SnPb3S4 (C2/m, no. 12), C2/m order with 46% unlike pairs by HSE06 -> E − E(C2/m order, 42% unlike pairs) 0.223 meV/atom